DFT results

compound & case & method & remark & net per-cycle Ir growth at 100 °C [atoms/nm²] & net per-cycle Ir growth at 200 °C [atoms/nm²] & net per-cycle Ir growth at 300 °C [atoms/nm²] & net per-cycle Ir growth at 400 °C [atoms/nm²] \\
\hline
thermal atomic layer deposition of Ir on Ir(111) using IrF$_6$, NH$_3$ and H$_2$, pulsed in that order & doses: 10 Pa for 2 s then 100 Pa for 10 s then 100 Pa for 10 s, with 5 s purges & a mean-field microkinetic model on optB88-vdW//rev-vdW-DF2 (worse than guessing on published processes) & this model missed its lab check; no growth of Ir; that may be false, as this functional puts deposition too far uphill & 0.00 & 0.00 & 0.00 & 0.029 \\